We ran PET-OMat-S (machine-learned potential) on Y₂AgSn (Fm3̄m) and found that its lowest optical-branch frequency at the BZ center (negative for an imaginary mode) is 71.87 1/cm.
We ran DFT-r2SCAN on Ga₃PSb₂ (P3m1) (+3% [0001]/[112̄0] shear strain) and found that its lowest optical-branch frequency at the BZ center (negative for an imaginary mode) is 43.71 1/cm.